{"formula": "amorphous InGaZnO_x (In/Ga/Zn molar ratio 2/1/2)", "case": "nearest metal to an H on metal at an O vacancy holding one H (charge +1)", "xc": "r²SCAN", "remark": "such values missed their lab check; a learned potential made the glass; some sites include a lasting rearrangement of the glass", "size of the quadrupole coupling C_Q of ⁷¹Ga (highest of 9 sites where that is Ga) [MHz]": 26.0, "scatter (1σ) of the size of the quadrupole coupling C_Q of ⁷¹Ga (over 9 sites where that is Ga) [MHz]": 6.9}
{"formula": "amorphous InGaZnO_x (In/Ga/Zn molar ratio 1/4/1)", "case": "metal atom (of those within 4 Å) whose 1s level changes most at interstitial H (charge +1)", "xc": "HSE06 on r2SCAN geometries", "remark": "such values missed their lab check; a learned potential made the glass; some sites include a lasting rearrangement of the glass", "size of the quadrupole coupling C_Q of ⁷¹Ga (highest of 24 sites where that is Ga) [MHz]": 39.6, "scatter (1σ) of the size of the quadrupole coupling C_Q of ⁷¹Ga (over 24 sites where that is Ga) [MHz]": 6.3, "size of the quadrupole coupling C_Q of ⁷¹Ga (mean over the 15 sites where it's bonded to 4 O) [MHz]": 19.4, "size of the quadrupole coupling C_Q of ⁷¹Ga (mean over the 9 sites where it's bonded to 5 O) [MHz]": 21.0}
{"formula": "a-InGaO (In:Ga = 1:1)", "case": "nearest metal to an H on metal at an O vacancy holding one H (charge +1)", "xc": "r²SCAN", "remark": "such values missed their lab check; a learned potential made the glass; some sites include a lasting rearrangement of the glass", "size of the quadrupole coupling C_Q of ⁷¹Ga (mean over 17 sites where that is Ga) [MHz]": 16.3, "size of the quadrupole coupling C_Q of ⁷¹Ga (lowest of 17 sites where that is Ga) [MHz]": 7.0, "size of the quadrupole coupling C_Q of ⁷¹Ga (highest of 17 sites where that is Ga) [MHz]": 27.6, "scatter (1σ) of the size of the quadrupole coupling C_Q of ⁷¹Ga (over 17 sites where that is Ga) [MHz]": 5.5, "size of the quadrupole coupling C_Q of ⁷¹Ga (mean over the 10 sites where it's bonded to 3 O and 1 H) [MHz]": 16.5, "size of the quadrupole coupling C_Q of ⁷¹Ga (mean over the 7 sites where it's bonded to 4 O and 1 H) [MHz]": 15.9}
{"formula": "a-GaZnO (Ga:Zn = 2:1)", "case": "metal with a share of the trapped electrons at an O vacancy holding one H (charge -1; with two electrons trapped on metals)", "xc": "HSE06 on r2SCAN geometries", "remark": "such values missed their lab check; a learned potential made the glass; some sites may ionize in a larger cell; some sites include a lasting rearrangement of the glass", "size of the quadrupole coupling C_Q of ⁷¹Ga (highest of 40 sites where that is Ga) [MHz]": 42.9, "scatter (1σ) of the size of the quadrupole coupling C_Q of ⁷¹Ga (over 40 sites where that is Ga) [MHz]": 6.8, "size of the quadrupole coupling C_Q of ⁷¹Ga (mean over the 3 sites where it's bonded to 2 O and 1 H) [MHz]": 33.7, "size of the quadrupole coupling C_Q of ⁷¹Ga (mean over the 32 sites where it's bonded to 3 O) [MHz]": 25.2, "size of the quadrupole coupling C_Q of ⁷¹Ga (mean over the 3 sites where it's bonded to 3 O and 1 H) [MHz]": 22.8}
{"formula": "amorphous InGaZnO_x (In/Ga/Zn molar ratio 1/1/4)", "case": "metal with a share of the trapped electrons at an O vacancy (charge 0)", "xc": "r²SCAN", "remark": "such values missed their lab check; a learned potential made the glass; some sites include a lasting rearrangement of the glass", "size of the quadrupole coupling C_Q of ⁷¹Ga (mean over 12 sites where that is Ga) [MHz]": 16.6, "size of the quadrupole coupling C_Q of ⁷¹Ga (lowest of 12 sites where that is Ga) [MHz]": 7.0, "size of the quadrupole coupling C_Q of ⁷¹Ga (highest of 12 sites where that is Ga) [MHz]": 33.2, "scatter (1σ) of the size of the quadrupole coupling C_Q of ⁷¹Ga (over 12 sites where that is Ga) [MHz]": 7.2}
{"formula": "amorphous In-Ga oxide (In:Ga = 3:1)", "case": "metal with a share of the trapped electrons at interstitial H (charge -1; with two electrons trapped on metals)", "xc": "r²SCAN", "remark": "such values missed their lab check; a learned potential made the glass; some sites may ionize in a larger cell; some sites aren't minima in HSE06; some sites include a lasting rearrangement of the glass; most sites are probably less stable than at charge +1", "size of the quadrupole coupling C_Q of ⁷¹Ga (mean over 8 sites where that is Ga) [MHz]": 16.4, "size of the quadrupole coupling C_Q of ⁷¹Ga (lowest of 8 sites where that is Ga) [MHz]": 13.2, "size of the quadrupole coupling C_Q of ⁷¹Ga (highest of 8 sites where that is Ga) [MHz]": 20.5, "scatter (1σ) of the size of the quadrupole coupling C_Q of ⁷¹Ga (over 8 sites where that is Ga) [MHz]": 2.7}
{"formula": "a-InGaO (In:Ga = 1:2)", "case": "nearest metal to an H on metal at an O vacancy holding one H (charge -1; with two electrons trapped on metals)", "xc": "LAK on r2SCAN geometries", "remark": "such values missed their lab check; a learned potential made the glass; some sites may ionize in a larger cell; some sites aren't minima in HSE06; some sites include a lasting rearrangement of the glass; most sites are probably less stable than at charge +1", "size of the quadrupole coupling C_Q of ⁷¹Ga (mean over 21 sites where that is Ga) [MHz]": 25.1, "size of the quadrupole coupling C_Q of ⁷¹Ga (lowest of 21 sites where that is Ga) [MHz]": 8.1, "size of the quadrupole coupling C_Q of ⁷¹Ga (highest of 21 sites where that is Ga) [MHz]": 39.1, "scatter (1σ) of the size of the quadrupole coupling C_Q of ⁷¹Ga (over 21 sites where that is Ga) [MHz]": 8.3, "size of the quadrupole coupling C_Q of ⁷¹Ga (mean over the 12 sites where it's bonded to 3 O and 1 H) [MHz]": 24.7, "size of the quadrupole coupling C_Q of ⁷¹Ga (mean over the 9 sites where it's bonded to 4 O and 1 H) [MHz]": 25.7}
{"formula": "amorphous InGaZnO4", "case": "metal atom (of those within 4 Å) whose 1s level changes most at interstitial H (charge +1)", "xc": "LAK on r2SCAN geometries", "remark": "such values missed their lab check; a learned potential made the glass; some sites include a lasting rearrangement of the glass", "size of the quadrupole coupling C_Q of ⁷¹Ga (mean over 26 sites where that is Ga) [MHz]": 17.3, "size of the quadrupole coupling C_Q of ⁷¹Ga (lowest of 26 sites where that is Ga) [MHz]": 9.2, "size of the quadrupole coupling C_Q of ⁷¹Ga (highest of 26 sites where that is Ga) [MHz]": 30.7, "scatter (1σ) of the size of the quadrupole coupling C_Q of ⁷¹Ga (over 26 sites where that is Ga) [MHz]": 5.2, "size of the quadrupole coupling C_Q of ⁷¹Ga (mean over the 18 sites where it's bonded to 4 O) [MHz]": 17.4}
{"formula": "amorphous InGaZnO_x (In/Ga/Zn molar ratio 1/3/2)", "case": "nearest metal to an H on metal at an O vacancy holding two H (charge 0)", "xc": "r²SCAN", "remark": "such values missed their lab check; a learned potential made the glass; some sites aren't minima in HSE06; some sites include a lasting rearrangement of the glass", "size of the quadrupole coupling C_Q of ⁷¹Ga (mean over 10 sites where that is Ga) [MHz]": 18.5, "size of the quadrupole coupling C_Q of ⁷¹Ga (lowest of 10 sites where that is Ga) [MHz]": 8.0, "size of the quadrupole coupling C_Q of ⁷¹Ga (highest of 10 sites where that is Ga) [MHz]": 28.4, "scatter (1σ) of the size of the quadrupole coupling C_Q of ⁷¹Ga (over 10 sites where that is Ga) [MHz]": 7.2}